Computed values

Task: estimate the r2SCAN result for Y3MgRh2 [Ibam].
Answer: free-carrier plasma energy without interband screening 2.70 eV, minimum principal-axis bare plasma energy ħω_p,min 2.35 eV, lowest bulk plasmon energy 11.08 eV, LSPR quality factor −ε′/ε″ (λ = 633 nm) 0.28, solar absorptance of an opaque sample 44 % and VLT (10 nm film) 34 %